According to r²SCAN, CaPd5Sn3 (space group Cmcm) has a ΔHf of -0.56 eV per atom.
According to r²SCAN, MoNiIr (space group Imm2) has a ΔHf of -0.19 eV per atom.